Computed values

amorphous In-Ga-Zn-O (In:Ga:Zn = 3:1:1), Ga atom (with a share of the trapped electrons; neighbours O at 1.85, 1.87 and 1.98 Å; nearest metal In at 2.67 Å; 4.91 Å from the defect) at an O vacancy holding one H (charge -1; as H on metal; the missing O was bonded to 3 In and 1 Ga; nearest metals Ga at 1.7 Å, In at 2.4 Å, In at 2.6 Å, In at 2.9 Å and In at 3.4 Å)
functional: LAK on r2SCAN geometries
remark: such values missed their lab check; a learned potential made the glass; it may ionize in a larger cell; metals trap two of the electrons, and in HSE06 such forms are almost never as stable as charge +1; includes a lasting rearrangement of the glass; the sign means little, as η is near 1
quadrupole interaction constant C_Q of the ⁷¹Ga nucleus: -19.7 MHz
electric-field-gradient (EFG) asymmetry η: 0.94

zinc-blende SiGe in F-43m, interstitial H, an ordered alloy, in its lowest form at each charge
functional: hybrid DFT (HSE06)
remark: not checked against measurements
defect relaxation volume in charge state +1 at E_F = E_VBM: 10.8 Å3
ΔV_rel (q = +1, E_F = E_C): 8.0 Å3
formation energy shift per percent of tensile biaxial (001) strain, q = +1, at E_F = E_V: -74 meV/%
strain derivative of the defect formation energy for uniaxial stress along [110] (tensile strain positive), charge state +1, E_F at the VBM, minimum over defect orientations: -52 meV/%
strain coefficient of the formation energy (tension positive) for uniaxial loading along [110] with free lateral relaxation, most positive over orientations, charge +1, Fermi level at E_V: -20 meV/%

aqueous-phase scission of the Si-C linkage by H3PO4 in the Si(OSiH3)3-CH3 cluster representing a low-κ SiCOH dielectric, 3 further explicit waters, etchant at 1 mol/L, direct path with no adduct
functional: LC-ωPBE-D3(BJ)/SMD//B3LYP-D4
remark: this method missed its lab check; the change with temperature is unreliable
log10 of the Eyring rate constant per bond (s⁻¹) at 80 °C and 1 M etchant: -17.0
log10 of the Eyring rate constant per bond (s⁻¹) at 160 °C and 1 M etchant: -13.6

gas-phase dissociation BCl2(Me-amd)⁻ → BCl(Me-amd) + Cl⁻, Me-amd: N,N'-dimethylacetamidinato
functional: ωB97M-V//ωB97X-D3(BJ)
remark: not checked against measurements
dissociation energy at 0 K: 1.01 eV

a 5-layer stack of WS2 in AbA CaC AbA CaC AbA stacking, sites lettered from the bottom, anions in capitals
functional: DFT-LDA
remark: not checked against measurements
absolute VBM position (referenced to the vacuum above): -5.315 eV
conduction band minimum relative to the top vacuum level: -4.351 eV

Pca2_1 ZrO2(111) ferroelectric capacitor with Ir(111) electrodes under short-circuit boundary conditions, 6 cation planes thick, fcc Ir strained to fit the film, abrupt single-domain model, polarization counted from cubic fluorite
functional: PBEsol on r2SCAN+rVV10 geometries
remark: not checked against measurements
electric field across the film thickness (negative when opposing the polarisation): 1.2 MV/cm

GaF3(01-12) with one added GaF3 unit, reaction Ga* + 3 F* + 2 CH4(g) → GaF(CH3)2(g) + 2 HF(g) at the added Ga atom (originally bonded to 6 F), 2.01 nm² cell
functional: r2SCAN+rVV10
remark: this method missed its lab check on which materials etch
overall ΔE per removed atom: 4.62 eV

θ-Ni2Si in P63/mmc, r2SCAN structure
functional: r2SCAN + Boltzmann transport with a constant mean free path
remark: not checked against measurements; the lattice has imaginary phonons at 295 K in one or more functionals
transverse ordinary magnetoresistance Δρ/ρ_0 (three-axis mean, B × mean free path = 100 T·nm): 0.73 %
transverse ordinary magnetoresistance Δρ/ρ_0 (three-axis mean, B × mean free path = 1000 T·nm): 19 %
orbital Δρ/ρ (B ∥ I, three-axis average, Bℓ = 100 T nm): 0.38 %
orbital Δρ/ρ (B ∥ I, three-axis average, Bℓ = 1000 T nm): 9.6 %

Si-terminated hexagonal MoSi2(10-11) with adsorbed SiO
functional: RPBE//rev-vdW-DF2
remark: the same calculation in rev-vdW-DF2 missed its lab check on binding energies
ΔG of adsorption at 200 °C and a pressure of 10 Pa, harmonic adsorbate model: -0.77 eV
ΔG of adsorption at 300 °C and a pressure of 10 Pa, harmonic adsorbate model: -0.52 eV
ΔG of adsorption at 400 °C and a pressure of 10 Pa, harmonic adsorbate model: -0.27 eV

bare Mo(110) surface, reaction C4H10O3P* + H2O → BuPO3H2 + OH* at a full inhibitor layer of butylphosphonic acid (bound by BuPO3H2 → PC4H10O3* + ½ H2; 5.9 per nm²), 1.54 nm² cell, gas at 10 Pa
functional: transition-state theory on rev-vdW-DF2//r2SCAN+rVV10
remark: r2SCAN+rVV10 missed its lab check on layers' densities and losses; a higher saddle may lie on the way; includes a rearrangement of the surface; other bonds change too
activation energy for reaction out of the adsorbed state from the Arrhenius equation at 250 °C: 0.74 eV
base-10 logarithm of the unimolecular rate constant from the adsorbed state in s⁻¹ at 250 °C: 2.5

melt-quenched amorphous InGaZnO4 (quench rate 270 K/ps), O atom (bonded to 1 In, 2 Ga and 1 Zn; to 1 In, 1 Ga and 1 Zn without the defect; 2.36 Å from the defect) at an O vacancy holding two H (charge +2; as one H on metal and a hydroxyl; the missing O was bonded to 2 In, 1 Ga and 1 Zn; nearest metals Ga at 1.7 Å, Zn at 2.2 Å, In at 2.3 Å, In at 2.3 Å and In at 3.7 Å)
functional: LAK on r2SCAN geometries
remark: such values missed their lab check; a learned potential made the glass; the sign means little, as η is near 1
¹⁷O quadrupole coupling constant (C_Q): 1.19 MHz

Ge(100)-(2×1) with coadsorbed OH and H (one pair per dimer, all OH along one edge of the dimer row), gain peak (mostly the Ge-H stretch of GeH bonded to three Ge) in the infrared difference spectrum (after less before, reacting groups only, field normal to the surface, 20 cm-1 line width) of the step O-H* + HfCl4 → O-HfCl3* + HCl, 1.3 nm² cell
functional: r2SCAN+rVV10
remark: not checked against measurements; this method's intensities are noisy on Si and Ge, and weak ones by twofold or more; the product may have lower forms
integrated absorption intensity A gained per cell, as for one IR line of equal height: 22 km/mol

bare Ru(0001) surface, reaction MoO2Cl2 → MoO2Cl* + Cl* at a full inhibitor layer of butylphosphonic acid (bound by BuPO3H2 → PC4H10O3* + ½ H2; 5.7 per nm²), 1.57 nm² cell
functional: optB88-vdW//r2SCAN+rVV10
remark: not checked against measurements; an inhibitor lifts off the surface, over an unknown barrier; includes a rearrangement of the surface; the inhibitors move aside, over an unknown barrier; the reference layer relaxed to a lower form; the top may be a constrained point on the way into the layer
E_TS relative to the separated reactants: -0.26 eV

the aqueous reaction HF + Ge(SiH3)(OSiH3)3 → GeF(OSiH3)3 + SiH4, undissociated molecules at 1 mol/L in pure water, no explicit solvent
functional: PBE0-D3(BJ)/SMD//B3LYP-D4
remark: checked against only a few measurements; the continuum hydrates HF too weakly
Gibbs free energy change for the reaction at 25 °C: -23.5 kJ/mol

additional H atom in a-Pd78Cu6Si16, mean over cells
functional: r2SCAN on a learned potential's geometries
remark: a learned potential made the glass; too high, as those sites weren't relaxed in DFT
median energy of its other sites above the most stable: 0.29 eV

dissociative electron capture by gaseous C2H5Br to give CH2BrCH2 + H⁻, parent molecule: bromoethane
functional: CCSD(T)//ωB97X-D3(BJ)
remark: not checked against measurements
reaction threshold energy from thermochemistry at 0 K: 3.50 eV

shorted PbTiO3 FeCAP (P4mm phase, (001) orientation) with SrO-terminated SrRuO3(001) on both sides, 17 cation planes thick, ending in TiO2, cubic perovskite SrRuO3 strained to fit the film, abrupt single-domain model, with Sn in place of all the outermost cations at its top interface, polarized away from the top interface, planes counted from the interface that the polarization points away from
functional: r2SCAN+rVV10
remark: not checked against measurements
layer-resolved density of states at E_F for cation layer 1: 0.0047 per eV per cation
layer-resolved density of states at E_F for cation layer 2: 0.00062 per eV per cation
layer-resolved density of states at E_F for cation layer 3: 0.00059 per eV per cation
layer-resolved density of states at E_F for cation layer 4: 1.2e-05 per eV per cation
layer-resolved density of states at E_F for cation layer 5: 4e-05 per eV per cation
layer-resolved density of states at E_F for cation layer 6: 9.6e-07 per eV per cation

wurtzite AlN with 16.7% Mg and 8.33% Ta on the cation sublattice, (0001) film at -1% biaxial strain, one quasi-random Al36Mg8Ta4N48 cell, lowest unconstrained path found for polarization reversal in 48 formula units
functional: HSE06 on r2SCAN+rVV10 geometries
remark: not checked against measurements
energy barrier to polarisation reversal, ΔE_b: 82.8 meV per formula unit

wurtzite AlN doped with 16.7% Sc on the cation sites, with the dopants aligned in continuous columns along the c axis, stress-free, Al40Sc8N48 cell
functional: r2SCAN+rVV10
stiffened longitudinal acoustic velocity along c: 10.09 km s⁻¹

aqueous deprotonation step [BF2(OH)2]⁻ → [BOF2(OH)]²⁻ + H⁺
functional: ωB97M-V/C-PCM//B3LYP-D4 with no outer waters and a literature proton hydration energy
remark: the same calculation in ωB97M-V/SMD missed its lab check
acidity constant pK_a at 25 °C: 35.3

gas-phase ion-pair formation e⁻ + SiH3(CH2Ph) → SiH3⁻ + CH2Ph⁺ + e⁻
functional: r2SCAN-D4//ωB97X-D3(BJ)
remark: not checked against measurements
reaction threshold energy from thermochemistry at 0 K: 8.93 eV

the (123) twin boundary in C54 TiSi2, with a the shortest axis and c the longest
functional: r2SCAN + Landauer transport
remark: this method missed its lab check on pure metals' clean boundaries; a lower structure may exist
area-specific resistance: 2.05 fΩ m²
⟨R⟩, average electron reflection probability: 55.8 %
Landauer–Büttiker conductance per unit area: 0.2724 ×10¹⁵ S/m²

the aqueous cleavage of the Sn-O bond of Sn(OH)3-OSn(OH)3 (a cluster model of SnO2) by HF2⁻, 1 further explicit water, etchant at 1 mol/L, a path on which the metal first binds the new group
functional: ωB97M-V/SMD//B3LYP-D4
remark: this method missed its lab check; the metal has fewer neighbors than in many solids, so may react far more easily than its film; the metal may hold too few waters; with so few waters the separated reactants lie too high, so the etchant seems too reactive; ωB97M-V's barriers on metals are below measured ones; forms with a further bridge, which can be much lower, were left out
maximum Gibbs energy rise from the reactants or any minimum to a later transition state at 25 °C: 45.1 kJ/mol
log10 of the Eyring rate constant per bond (s⁻¹) at 25 °C and 1 M etchant: 4.9

amorphous HfO2 surface bearing 6.7 OH groups per nm², tetrakis(ethylmethylamido)hafnium adsorbed on a full inhibitor layer of acetylacetone (enol) (bound by Hacac + OH* → C5H7O2* + H2O; 3.3 per nm²), 1.19 nm² cell
functional: HSE06-D3(BJ)//r2SCAN+rVV10
remark: not checked against measurements; crowded by its periodic images; one patch of a glass that a learned potential made
molecular ΔE_ads (negative for binding): -0.83 eV

dissociation of gaseous YF3⁺ into YF2 and F⁺
functional: ωB97M-V//ωB97X-D3(BJ)
remark: not checked against measurements
dissociation energy at 0 K: 11.83 eV

bare TiN(100) surface, reaction Si2H6 → SiH3* + SiH3* (dissociative adsorption), 1.16 nm² cell
functional: transition-state theory on RPBE//r2SCAN+rVV10
remark: r2SCAN+rVV10 missed its lab check on barriers
base-10 logarithm of the per-site rate (s⁻¹, per free site) of barrier crossing from the gas at 1 Torr and 300 °C: -5.3
base-10 logarithm of the per-site rate (s⁻¹, per free site) of barrier crossing from the gas at 1 Torr and 400 °C: -4.4

isolated Au adatom on an unsupported SnO monolayer
functional: hybrid DFT (HSE06)
remark: such sites, shapes and spins missed their lab check
vertical distance of Au above the outermost atomic plane, charge -2: 1.64 angstrom
Au Bader charge, charge state -2: -0.79 e

Ca-doped SrTiO3 perovskite (4 Ca replacing Sr per 8 f.u.), one quasi-random cell, (110) film at -2% biaxial strain, space group Pm
functional: DFT (PBEsol)
remark: not checked against measurements; the perovskite cell's tilts and polarity may come from its cation order; for one orientation of the dopants
E(strained) − E(stress-free): 43.9 meV per formula unit

amorphous Al2O3 surface bearing 7.2 OH groups per nm², reaction MoO2Br2 → MoO2Br* + Br*, 1.11 nm² cell
functional: HSE06-D3(BJ)//r2SCAN+rVV10
remark: r2SCAN+rVV10 missed its lab check on barriers; includes a surface proton's move; one patch of a glass that a learned potential made; other bonds change too; the slab has a lower form
activation energy E_a referenced to the adsorbed state: 1.32 eV

MnP-type PtSi(010) roughened by a half-monolayer strip of its own atoms between two straight steps, steps about 11.9 Å apart, 134 Å² surface cell
functional: PBEsol + Boltzmann transport
remark: the same calculation in r2SCAN missed its lab check on pure metals
1 − p, with p the Fuchs specularity parameter (0 for specular reflection): 0.680
Δρ·d per surface, thick-film limit, averaged over current directions: 20.37 μΩ cm nm
Δρ·d per surface (thick-film limit, current along [100], parallel to the steps): 16.04 μΩ cm nm
surface-induced resistivity increment times thickness, Δρ_s·d, per surface (thick film, transport along [001], perpendicular to the steps): 24.67 μΩ cm nm

4H-silicon carbide, antimony replacing silicon, 4H polytype, hexagonal (h) Si site, charge +1
functional: DFT (PBEsol)
remark: from a small supercell, whose images affect the defect strongly
shortest Sb–C distance around Sb (×3): 2.06 angstrom
Sb–C stretching force constant for the 3 nearest C neighbors: 14.0 eV/Å²
Sb–C distance (4th nearest C atom): 2.07 angstrom
Sb–C stretching force constant for the 4th nearest C atom: 13.0 eV/Å²

missing O atom near the interface of Al2O3 with 4H-SiC(0001), 0.5 Å into the amorphous Al2O3 from interface 2, the C face, (000-1), of 4H-SiC against Al2O3, at a site bonded to 1 Al + 1 C, Fermi level at the VBM of 4H-SiC, against O2 molecules
functional: HISS
remark: one site in one model; not checked against measurements
formation energy of the defect with charge q = +1: 2.35 eV
formation energy of the defect with charge q = 0: 2.81 eV